Simulation summary

Crystal & Symmetry & System & Theory & Result \\
\hline
Ni3CuAl4 & Im-3m & Zn substituting for Al, 1 in 16 & optPBE-vdW & density of states within about 0.4 eV of the Fermi level 0.374 states/eV per atom \\
ScAl2B6 & P6/mmm & - & r²SCAN & density of states within about 0.4 eV of the Fermi level 0.151 states/eV per atom \\
BaMg6Al2 & No. 123 & - & r²SCAN+SOC & density of states within about 0.4 eV of the Fermi level 0.388 states/eV per atom \\
In2GaSbP2 & C2/m & - & r²SCAN+D4+SOC & density of states within about 0.4 eV of the Fermi level 0.377 states/eV per atom \\
NbWAl6 & No. 12 & point defect C_i^{0}, 24-atom host supercell & optB88-vdW & density of states within about 0.4 eV of the Fermi level 0.378 states/eV per atom \\
WMo & Amm2 & - & WC & density of states within about 0.4 eV of the Fermi level 0.598 states/eV per atom \\
Ti2TaW2N5 & No. 156 & point defect S_N (next to 3 Ta and 3 Ti), 1 out of 20 & r²SCAN+SOC & density of states within about 0.4 eV of the Fermi level 0.403 states/eV per atom \\
Zr12Ag2ZnGa & Fm-3 & - & BEEF-vdW & density of states within about 0.4 eV of the Fermi level 1.072 states/eV per atom; energy of mixing from Zr6AgGa and Zr6AgZn in the Pm-3 structure -0.553 meV/atom \\